DFT results

When the gas-phase dissociative ionization e⁻ + SnF2I → SnFI + F⁺ + 2 e⁻ is calculated with ωB97M-V//ωB97X-D3(BJ) (remark: not checked against measurements), the 0 K thermochemical threshold energy is 20.40 eV. We ran PBE0-D3(BJ)//ωB97X-D3(BJ) on the SeCl2 + O⁻ channel of DEA to gaseous SeOCl2 (remark: not checked against measurements) and found that its 0 K thermochemical threshold energy is 2.28 eV. When the gas-phase abstraction Ir(EtCp)(cod) + CH3 → Ir(cyclo[C(CHCH3)CHCHCHCH])(cod) + CH4 (cod: 1,5-cyclooctadiene) is calculated with transition-state theory with Eckart tunneling on ωB97M-V//ωB97X-D3(BJ) (remark: not checked against measurements), the log10 of the bimolecular rate constant in cm³/(molecule·s) at 100 °C (high-pressure limit) is -18.2, the log10 of the bimolecular rate constant in cm³/(molecule·s) at 200 °C (high-pressure limit) is -17.3, the log10 of the bimolecular rate constant in cm³/(molecule·s) at 300 °C (high-pressure limit) is -16.7 and the log10 of the bimolecular rate constant in cm³/(molecule·s) at 400 °C (high-pressure limit) is -16.1. When the aqueous Si(OH)2F-H + HF2⁻ reaction (Si-H bond broken) (microsolvated by 3 extra waters, 1 mol/L etchant, associative route) is calculated with LC-ωPBE-D3(BJ)/SMD//B3LYP-D4 (remark: this method missed its lab check; the change with temperature is unreliable), the log10 of the Eyring rate constant per bond (s⁻¹) at 80 °C and 1 M etchant is 1.9.